When tetragonal ZnGa₂SnN₄ (P4̄2m, No. 111) (temperature: 300, grain: 20) is calculated with Boltzmann equation in PET-MAD, on a structure that the potential relaxed and DFT didn't, the average phonon thermal conductivity at room temperature from Boltzmann transport with an ML potential is 74.19 W m⁻¹ K⁻¹, the lattice thermal conductivity along the most conductive direction at room temperature from the Boltzmann transport equation with a machine-learned potential is 74.71 W m⁻¹ K⁻¹, the Boltzmann-transport lattice thermal conductivity κ_l along the poorest-conducting direction at room temperature from a machine-learned force field is 73.15 W m⁻¹ K⁻¹, the κ_L,max/κ_L,min at room temperature (MLIP, BTE) is 1.02, the MLIP-BTE average κ_lat at room temperature with no isotope scattering is 87.38 W m⁻¹ K⁻¹ and the mean frequency-normalised phonon linewidth at room temperature from MLIP-based Boltzmann transport is 0.29 %.
When trigonal GeSiAs₂ (P3m1, No. 156) is calculated with r²SCAN+D4, the shear elastic modulus is 24 GPa and the Young's modulus is 58 GPa.
We ran PBEsol on the monoclinic NaV₂Te₄ (401̄) surface (C2/m, No. 12) and found that its specific surface energy is 0.30 J/m2.
We ran r2SCAN on tetragonal Hf₃Si (P4₂/n, No. 86) and found that its shear elastic modulus is 73 GPa and its Young's modulus is 186 GPa.
We ran HSE06 on double perovskite Ca₂MgIrO₆ and found that its calculated smallest direct gap is 1.84 eV.
We ran r²SCAN+U on tetragonal CuBe₄O₅ (P4̄m2, No. 115) and found that its maximum magnetic moment on an individual atom is 0.63 Bohr magnetons, its μ_0M_s is 0.00 T and its energy change from FM to the most stable non-FM ordering is -17 meV per magnetic atom.
When ilmenite nickel titanium trioxide (R3̄, No. 148) (double counting: following, bands: r2scan, kelvin: 600, wavelength: 633) is calculated with r²SCAN+DMFT at 600 K with no U on the anions, paramagnetic, at long wavelengths, the DMFT refractive index n in the long-wavelength limit is 2.27.
We ran r²SCAN+rVV10 on CuBe4N3 (R-3m) and found that its bulk modulus is 204 GPa.
We ran r²SCAN+rVV10, without spin-orbit coupling, over all directions on MgGa2SiAs4 (I-4) and found that its electron band mass is 0.14 m_0.
We ran strained cells' levels (r²SCAN, without spin-orbit coupling) on rhombohedral Mg₅SiSb₂ (R3̄m, No. 166) (temperature: 300, bands: hse06, carriers: electrons, doping: 19) and found that its electron deformation potential is 2.5 eV.
We ran r²SCAN+rVV10 on Rb2MgI2Cl2 (I4/mmm) and found that its formation energy per atom is -1.94 eV per atom.
We ran r2SCAN on the tetragonal TaMo₂Si₆ (112) surface (I4/mmm, No. 139) and found that its workfunction is 4.10 eV.
When trigonal K₆LiCoTa₄O₁₂F₆ (P3̄m1, No. 164) is calculated with the Bethe-Salpeter equation (on r²SCAN's bands), the BSE binding energy of the lowest singlet exciton is 2.171 eV, the energy separation from S_1 to the first bright excitonic state is 2121 meV, the splitting between the lowest singlet and the first non-dark singlet is 1542 meV and the ΔE_ST is 705.9 meV.
We ran r²SCAN+U on tetragonal BeCoAlO₄ (P4₁22, No. 91) and found that its density is 4.66 g/cm³ and its E_hull (compound itself excluded from the hull) is 24 meV/atom.
When trigonal YIrH₆ (P3₂21, No. 154) is calculated with r2SCAN, the magnetization M is 0.00 μB/atom.
When triclinic Sb₂O₂ClF (P1̄, No. 2) is calculated with rev-vdW-DF2, the calculated electronic band gap is 3.00 eV.
We ran the Bethe-Salpeter equation (on r²SCAN's bands) on (C2H6)(CH4)(HCl)2(PCl2F) (P1) and found that its BSE binding energy of the lowest singlet exciton is 2.784 eV, its ΔE_ST is 1418.9 meV, its lowest bright exciton oscillator strength for optimally polarised light is 1.4 per nm³, its total oscillator strength per unit volume of the lowest-energy bright exciton is 0.45 per nm³, its splitting between the lowest singlet and the first non-dark singlet is 0.000 meV and its energy separation from S_1 to the first bright excitonic state is 0.000 meV.
When triclinic RbTlCr₂V₆O₁₆ (P1, No. 1) (temperature: 300) is calculated with Boltzmann equation in r²SCAN+U (remark: without scattering by spins), the r2SCAN+U BTE lattice thermal conductivity κ_lat at room temperature, averaged over x, y and z is 2.98 W m⁻¹ K⁻¹, the r2SCAN+U phonon thermal conductivity at room temperature in the direction of poorest heat conduction is 1.53 W m⁻¹ K⁻¹ and the lattice thermal conductivity anisotropy κ_max/κ_min at room temperature (r2SCAN+U) is 3.8.
When GeI2 (P63/mmc) (temperature: 600, bands: hse06, carriers: electrons, doping: 19) is calculated with AMSET without the carriers' screening of phonons (r²SCAN's bands fitted to HSE06's, with spin-orbit coupling), the AMSET-calculated electron mobility μ_e at 600 K is 9 cm²/(V s), the μ_e (AMSET, 600 K, second-best axis) is 9 cm²/(V s), the relative contribution of polar optical phonons to electron scattering in the pure crystal at 600 K is 97 %, the Fröhlich scattering rate for electrons in the pristine material at 600 K is 332.0 per ps, the electron mobility at n = 10¹⁹ cm⁻³ and 600 K (AMSET) is 8 cm²/(V s) and the electrical conductivity at an electron concentration of 10¹⁹ cm⁻³ and 600 K (AMSET) is 13 S/cm.
When monoclinic CdInGaGeN₄ (P2₁, No. 4) is calculated with r2SCAN, the formation energy per atom is -0.23 eV per atom.
When monoclinic RbNb₃Se₃ (P2₁/m, No. 11) is calculated with r2SCAN, the density is 5.44 g/cm³, the E_hull (compound itself excluded from the hull) is 15 meV/atom, the atomisation energy per atom is 4.90 eV per atom and the DOS at the Fermi level is 0.44 per eV per atom.
We ran r2SCAN on monoclinic K₂HgZn₂SiTe₆ (C2/c, No. 15) (temperature: 300) and found that its c-axis lattice thermal conductivity at room temperature from the Boltzmann transport equation with r2SCAN is 0.20 W m⁻¹ K⁻¹.
We ran r2SCAN on Fe2NiPd (P4/mmm) and found that its density is 9.22 g/cm³, its E_hull (compound itself excluded from the hull) is 28 meV/atom, its atomisation energy per atom is 4.61 eV per atom and its DOS at the Fermi level is 0.62 per eV per atom.
When MgCdAs4 (F222) is calculated with r²SCAN+rVV10, the formation energy per atom is -0.27 eV per atom.